Computed values

pre-reaction complex of the gas-phase protolysis Ti(NH2)2F2 + NH3 → Ti(NH2)3F + HF, S = 0 / ωB97X-D3(BJ) / interatomic distance R(Ti-F) for the bond cleaved during the reaction: 1.82 angstrom / Mayer bond order for the titanium–fluorine bond that undergoes cleavage in the reaction: 0.85 / interatomic distance R(H-N) for the bond cleaved during the reaction: 1.01 angstrom / Mayer bond order for the hydrogen–nitrogen bond that undergoes cleavage in the reaction: 0.96 / Ti–N distance (bond formed in the reaction): 2.25 angstrom / titanium-nitrogen bond order from Mayer analysis for the bond that the reaction forms: 0.41